DFT results

(SF3)(BF4) in P-4, (211) surface by r2SCAN+rVV10 → surface energy per unit area 0.10 J/m^2
Y2NBr2 in P-3m1 by r2SCAN, for the best-conducting or the mean polarisation → photon energy at which the imaginary part of the interband dielectric function reaches 1 (highest-conductivity polarization or polarization average) 1.18 eV
SiO2 in Cc by r²SCAN → hydrostatic piezoelectric coefficient dh 0.7 pC/N, largest shear piezoelectric strain constant 4.3 pC/N
Cr2Co2Rh2Ga7 in R-3m by r²SCAN → maximum local moment m_max 2.98 Bohr magnetons, spontaneous magnetization 0.00 T, absolute spin polarisation at the Fermi level 0.00 %, energy change from FM to the most stable non-FM ordering -11 meV per magnetic atom
Y3AlPo6 in Cmc21, temperature: 300 by derived from AMSET without the carriers' screening of phonons (r2SCAN's bands fitted to HSE06's, with spin-orbit coupling), and from the phonons' Boltzmann equation (r2SCAN) → peak p-type ZT at 900 K with the lattice thermal conductivity scaled from 300 K 1.38
Na16In4GeTe12 in I23 by r²SCAN → shear modulus G 8 GPa, Young's modulus of elasticity 22 GPa
TlV3O8 in P21/m by r²SCAN → crystal density 4.76 g cm⁻³, signed distance to the hull of all other phases (positive above) 7 meV/atom, E_coh 5.57 eV atom⁻¹
La4Sn3GeO14 in R-3m, wavelength: 193, thickness: 1200, diameter: 40, bias: 3, gap: HSE06, bands: semilocal by HSE06, with r2SCAN's spin-orbit correction → calculated photodiode band gap 4.29 eV
CuCdPtTiO6 in P2221, temperature: 300 by r2SCAN+rVV10 (remark: without scattering by spins) → r2SCAN Boltzmann-transport lattice thermal conductivity κl along the best-conducting direction at 300 K 8.24 W/(m K), κL (avg., isotopically pure, 300 K, r2SCAN-BTE) 6.19 W/(m K), r2SCAN-BTE κl ∥ a at 300 K 8.24 W/(m K), b-axis lattice thermal conductivity at 300 K from the Boltzmann transport equation with r2SCAN 4.04 W/(m K), lattice thermal conductivity along [001] at 300 K obtained by solving the BTE with r2SCAN force constants 6.12 W/(m K)
W2TeSe3 in P3m1 by DD-r2SCANH with spin-orbit coupling → minimum direct energy gap less the fundamental gap with the dielectric-dependent hybrid DD-r²SCANH 0.02 eV
Au5ZnSi in P4/mmm by r²SCAN → bulk modulus K 140 GPa
MgPtTeO6 in P-31c by HSE06 → calculated VBM–CBM gap 4.13 eV
BaCeN2 in R-3m by r²SCAN → formation energy -1.24 eV atom⁻¹
ZrMo2O8 in C2/c by HSE06 → calculated smallest direct gap 4.53 eV, crystal density 4.74 g cm⁻³, signed distance to the hull of all other phases (positive above) 38 meV/atom; vs measured: density 4.771 g/cm³ (monoclinic, powder, X-ray density, X-ray diffraction)
BaTi2O5 in Cmcm, (111) surface by r²SCAN → surface energy per unit area 0.45 J/m^2
CuRu2O4 in Fd-3m, double counting: following, bands: r2scan, kelvin: 600 by r2SCAN+DMFT at 600 K → sensitivity of the electrical resistivity to a factor-of-ten decrease in the assumed scattering rate 42 %, κe(600 K) from paramagnetic DMFT 5.2 W/(m K)
Cs3H2I in P-3m1 by r2SCAN+rVV10 → crystal density 3.76 g cm⁻³, signed distance to the hull of all other phases (positive above) 45 meV/atom, E_coh 2.16 eV atom⁻¹
CsInO2 in Pbca by r2SCAN+rVV10 → magnetic moment 0.00 μB per atom
Ba3Mg2Cd3 in P63/mcm by r²SCAN → hyperbolic bandwidth 0.00 eV, CIE 1976 a,b chroma 5, color coordinate L* 84, a* -4, colour coordinate b* 3, minimum plasma frequency over polarization directions 2.14 eV
Na3TaNb2O6 in P-6m2 by r²SCAN → shear modulus G 105 GPa, Young's modulus of elasticity 260 GPa
Ti3Mo4C7 in R-3m, (01-12) surface by r²SCAN → work function Φ 3.87 eV
CuHg in P213 by r²SCAN → magnetic moment 0.00 μB per atom
MgCu4P2 in P42/mnm, wavelength: 633, thickness: 10 by r2SCAN, from the optical spectrum → ħω_p (Drude) 3.16 eV
BaSrZr2S6 in Pmc21 by r2SCANh (remark: without LO-TO splitting) → ω_max(Γ) 420 1/cm
Sn4WO11 in P21/c by r²SCAN → bulk modulus K 163 GPa
Cr2MoCN2 in P63mc by r²SCAN → maximum local moment m_max 2.35 Bohr magnetons, spontaneous magnetization 0.00 T, absolute spin polarisation at the Fermi level 0.00 %, energy change from FM to the most stable non-FM ordering -115.2 meV per magnetic atom
Cs2Al2OSe3 in P-1, (010) surface by r²SCAN → surface energy per unit area 0.15 J/m^2
TiNb2SbTe6 in Fmm2 by r2SCAN+rVV10 → magnetic moment 0.00 μB per atom
MoAlGe in Fdd2 by r²SCAN → magnetic moment 0.00 μB per atom
HfTa6Al in Pm-3 by PBEsol → magnetic moment 0.00 μB per atom
Ge7SiO16 in Cmmm by HSE06 → calculated VBM–CBM gap 4.14 eV
InWO4 in P-3m1 by r²SCAN → volume per atom 18.3 Å³ per atom